Simulation summary

crystal  space group  lab value  method  result
Rb5I3BrCl  No. 160  -  r2SCAN+rVV10  ρ_calc 3.50 g/cc; energy relative to competing phases 10 meV per atom; cohesion energy 3.00 eV per atom
KAuO2  Immm  KAuO2 (Pmmm): density 7.06 g/cm³ (X-ray powder diffraction)  r2SCAN+rVV10  ρ_calc 6.16 g/cc; energy relative to competing phases 35 meV per atom; cohesion energy 3.51 eV per atom
Ba3Co2O6  No. 139  -  r2SCAN+U  largest site-resolved magnetic moment 2.72 μB; saturation magnetization 0.00 T; ferromagnetic stabilization energy relative to the lowest competing magnetic order -184 meV per magnetic atom
EuPtGa  Pnma  -  GGA-PBE  magnetization M 0.0 Bohr magnetons per atom